Simulation summary

low-density a-InGaZnO₄ (4.75 g/cm³) with interstitial H, 168-atom sample no. 3 by HSE06 (relaxed in HSE06) + transition-state theory with r2SCAN prefactors (remark: a learned potential made the glass; the activation energy is too high, to judge by measurements) -> log10 of the defect's diffusivity in cm²/s (at 100 °C, Fermi level at the conduction band minimum, with trapping at charge -1) -23.4, log10 of the defect's diffusivity in cm²/s (at 200 °C, Fermi level at the conduction band minimum, with trapping at charge -1) -18.8, log10 of the defect's diffusivity in cm²/s (at 300 °C, Fermi level at the conduction band minimum, with trapping at charge -1) -15.7, log10 of the defect's diffusivity in cm²/s (at 400 °C, Fermi level at the conduction band minimum, with trapping at charge -1) -13.6